First-principles data

r2SCAN run on L10 AgAu in No. 123 finished: bulk modulus = 128 GPa
PBE run on CaLa2MgAl2 in No. 65 finished: net magnetic moment = 0.00 μB per atom
HSE06 run on Ba3Nb2O8 in No. 148 finished: calculated least direct gap = 6.29 eV
PBE run on GaVO4 in No. 113, no spin finished: density = 5.03 g/cm³, cohesive energy = 5.40 eV/atom